First-principles data

Task: estimate the HISS result for a (0 0 1)-oriented Ba2MgO3 surface (#15) (slab thickness = 18.7 Å).
Answer: calculated smallest direct gap 4.441 eV

Task: estimate the HSE result for a Se substitutional on O (site 1 of 4) in GaNbO4 (#12) (1/24 substitution).
Answer: calculated largest spacing between adjacent energy levels near the Fermi level 3.155 eV and calculated occupied-unoccupied gap 3.155 eV

Q: What does HSEsol give for delta-Pd2Al3 (#164)?
A: The electronic density of states near the Fermi level (within about 0.4 eV) is 0.203 states/eV per atom.

Task: estimate the r2SCAN+SOC result for a N substitutional on S in a sheet of TaS2 (doped with 4.17% nitrogen).
Answer: E_vac − E_F 5.30 eV

Q: What does GGA-PBEsol give for YPd4Zn8 (#12)?
A: The electronic density of states near the Fermi level (within about 0.4 eV) is 0.437 states/eV per atom.

Task: estimate the GGA-PBEsol result for neutral interstitial Cd in CdHg2SeTe2 (#8) (simulation box of 36 atoms).
Answer: calculated occupied-unoccupied gap 0.000 eV

Q: What does r2SCAN+D3(BJ) give for a (1 0 0)-oriented K2CN2 surface (#12) (slab thickness = 10.9 Å)?
A: The electron affinity is 0.82 eV.

Task: estimate the PET-OMat-S (machine-learned potential) result for ScHfNi (#62).
Answer: G_VRH 37.22 GPa, polycrystalline Young's modulus (Hill) 98.99 GPa, Poisson's ratio from the Hill-averaged bulk and shear moduli 0.330, longitudinal sound speed in the polycrystalline material 4.186 km/s, polycrystalline transverse sound velocity 2.109 km/s and Debye characteristic temperature from elastic data 265.4 K